According to PBE, YGa2Al2N5 in Cm has a ⟨d⟩ from the Ga site to its 6 NNs of 2.222 angstrom.
At the WC level, NbCuCo2 in P4/mmm shows a calculated band gap of 0.0 eV.